DFT results

## V3Sb2 (R-3m, #166), ε_biax = +1% in the (0001) plane
r2SCAN results
strain perpendicular to the (0001) plane: -0.519 %